compound, space group, case, functional, remark, ⁶⁹Ga isotropic hyperfine coupling [MHz], anisotropic part (A∥ − a_iso)/2 of the ⁶⁹Ga hyperfine interaction [MHz]
cubic GaP, -, "N atom occupying a P lattice site neighboring a P vacancy (N_P–V_P), charge 0, spin 1/2, about C1 symmetry, nucleus: Ga with 1 N at 2.03 Å and 3 P at 2.38 to 2.40 Å, 3.39 Å from the atom with the most spin", r2SCAN on HSE06 geometries, this charge is never the stable one; the isotropic part lacks core polarization; in a test radical the isotropic part was over 25% off the all-electron value, 95.4, 4.88
wurtzite GaN, No. 186, "Mn atom occupying a Ga lattice site neighboring a N vacancy (Mn_Ga–V_N), charge 0, spin 5/2, about Cs symmetry, nucleus: Ga with 4 N at 1.92 to 1.97 Å, 3.25 Å from the atom with the most spin, mean of 2 alike", PBEsol on HSE06 geometries, the isotropic part lacks core polarization, 10.6, 0.78
zinc-blende GaAs, F-43m, "Ga on As's site next to O on As's site, charge 0, spin 1/2, about C1 symmetry, nucleus: Ga with 3 As at 2.46 to 2.50 Å and 1 Ga at 2.49 Å, 2.49 Å from the atom with the most spin", HSE06, the isotropic part lacks core polarization, 296, 24.8
monoclinic Ga2O3, -, "Li atom occupying a Ga lattice site neighboring a Sn atom occupying a Ga lattice site (Li_Ga–Sn_Ga), charge +1, spin 1, on the Ga site with 4 O at a mean 1.84 Å and the Ga site with 6 O at a mean 2.00 Å, about Cs symmetry, nucleus: Ga with 6 O at 1.93 to 2.07 Å, 2.01 Å from the atom with the most spin, mean of 2 alike", DD-PBE0 on HSE06 geometries, the isotropic part lacks core polarization, -28.7, -0.30